Simulation summary

Compound, Space group, Case, Method, Result
Mn2 O6 Sn1 Zn1, R3, T = 600 K, r²SCAN+U, lattice thermal conductivity 2.8 W/(m K); isotopically pure lattice thermal conductivity 2.8 W/(m K); lattice thermal conductivity in 100 nm grains 2.3 W/(m K); lattice thermal diffusivity 0.79 mm²/s; isochoric heat capacity 3.56 MJ/(m³ K); heat capacity weighted anharmonic linewidth percent of frequency 4.6
PbSb2O6-type strontium metaantimonate, -, T = 600 K, r2SCAN, median speed (heat carriers along the best direction) 2.3 km/s; median lifetime (heat carriers along the best direction) 6.0 ps